{"formula": "Si2N2O", "case": "recoiling N atom, sinoite structure, axes c < b < a, bonded to 3 Si, 200-atom cell at 0 K, kicked along [0.71 -0.33 1], 32° from pointing at a bonded neighbour, on a line that passes 0.9 Å from the Si atom 1.4 Å ahead, one trajectory after a recoil of 29.7 eV", "xc": "r2SCAN molecular dynamics", "kinetic energy of the primary knock-on atom at 292.04 fs [eV]": 0.27}
{"formula": "GaN", "sg": "P6₃mc", "case": "knocked-on nitrogen atom, wurtzite (B4), 4-fold coordinated by Ga, 192-atom box at 0 K, initial momentum tilted about 3° from [101̄0] and 59° from the bond vector toward a neighbor, with the Ga atom 3.7 Å ahead lying 0.5 Å off the recoil axis, one simulation with 20.6 eV transferred to the struck atom", "xc": "r2SCAN molecular dynamics", "kinetic energy of the primary knock-on atom at 2.67 fs [eV]": 19.21, "kinetic energy of the primary knock-on atom at 4.02 fs [eV]": 17.95, "kinetic energy of the primary knock-on atom at 5.39 fs [eV]": 16.64, "kinetic energy of the primary knock-on atom at 8.28 fs [eV]": 14.18, "kinetic energy of the primary knock-on atom at 11.4 fs [eV]": 11.17, "kinetic energy of the primary knock-on atom at 17.7 fs [eV]": 6.63}